Calculations on BaGd2Te4 (Pnma) (at 300 K) with r2SCAN+rVV10 yield a frequency at which the normalised accumulated lattice thermal conductivity reaches 50% of 31 cm⁻¹ and a frequency at which the normalised accumulated lattice thermal conductivity reaches 90% of 81 cm⁻¹. Calculations on Sr2Cu2TeO6Br2 (P21/c) with r²SCAN yield a vib. free energy (50 K) of 53 meV/atom, a vib. free energy (100 K) of 50 meV/atom, a vib. free energy (200 K) of 35 meV/atom, a vib. free energy (298 K) of 12 meV/atom, a vib. free energy (600 K) of -98 meV/atom and a vib. free energy (1000 K) of -299 meV/atom.